Computed values

With LDA, we obtain for Y-doped monoclinic HfO2 (P21/c) with Y on 18.8% of cation sites and charge-compensating vacancies on 4.69% of O sites (zero stress, one Hf26Y6O61 special quasirandom structure (SQS)) (remark: not checked against measurements) a mean optical permittivity of 4.76.
Calculations on the gas-phase dissociative ionization e⁻ + COI2 → CI2⁺ + O + 2 e⁻ with r²SCAN-D4//ωB97X-D3(BJ) (remark: not checked against measurements) yield a thermochemical threshold energy at 0 K of 15.42 eV.
With r²SCAN+rVV10, we obtain for Ce-alloyed polar Pca2₁ HfO2 with Ce on 6.25% of cation sites (-1% biaxially strained (111) film, disorder represented by a single Hf30Ce2O64 SQS, concerted polarization flip, polar and spacer layers exchanging roles) (remark: this method missed its lab check; another path to the same state is lower; real films switch at far lower fields) an intrinsic coercive field from the path's steepest slope (forward) of 14.1 MV/cm and an intrinsic coercive field from the path's steepest slope (backward) of 14.1 MV/cm.
With transition-state theory on optB88-vdW//r²SCAN+rVV10, we obtain for the reaction N-H* + HfCl4 → N-HfCl3* + HCl on a-Si3N4 slab terminated by NH2 (4.3 nm⁻²) and NH (4.3 nm⁻²) (1.16 nm² supercell, gas pressure 10 Pa) (remark: not checked against measurements; its edge-sharing tetrahedra may be unusually reactive; one patch of a glass that a learned potential made; the slab has a lower form) a Arrhenius activation energy of desorption of the gaseous product (250 °C) of 0.42 eV and a log10 of the rate constant of desorption of the gaseous product in s⁻¹ (250 °C) of 11.7.